At the r2SCAN level, Pt2Ni3TiAl6 (Amm2) shows a V/N of 13.4 Å³/atom.
According to PBEsol+SOC, Ba2IrPtO6 (Fm-3m) has a calculated bandgap energy of 0.00 eV.
At the WC level, Sr2Zn3Ga4Pb (P-4m2) (-0.8% [110] uniaxial strain) shows an average DOS within approximately ±0.2 eV of the Fermi level of 0.334 states/eV per atom.
At the PBEsol+DMFT level, C16H24F4CuN2 (C2) shows a largest long-lived d-shell local moment in the paramagnetic state of 0.934 μB and a largest instantaneous d-shell moment m_inst of 0.977 μB.
According to HISS, MgCdRh8Zn4Sn2 (I4/mmm) has an average DOS within approximately ±0.4 eV of the Fermi level of 0.247 states/eV per atom.
According to PET-OMat-S+D3(BJ) (machine-learned potential), In2PAs (R-3m) has a compression modulus of 53 GPa.
At the EAM (force field) level, Zr4Ag3Au5 (I4mm) (remark: doubtful: it relaxed to a cell whose proportions differ from the given one's by over 8%) shows an elastic tensor component C11 of 182.6 GPa, an elastic tensor component C12 of 63.45 GPa, an elastic tensor component C13 of 119.8 GPa, an elastic tensor component C33 of 132.0 GPa and an elastic tensor component C44 of 51.23 GPa.
At the HSEsol level, IrRu (P-3m1) shows a calculated bandgap energy of 0.00 eV.